Simulation summary

Task: estimate the DFT (r2SCAN) result for a Rh substitutional on Si (Rh_Si) (site 2 of 3) in BaSi2 in Pnma (site fraction 1/16).
Answer: calculated maximum gap around the Fermi energy 0.292 eV and calculated HOMO-LUMO gap 0.000 eV
As measured, undoped BaSi2 (orthorhombic BaSi2 type, Pnma) has a band gap of 1.3 eV (300 K, indirect).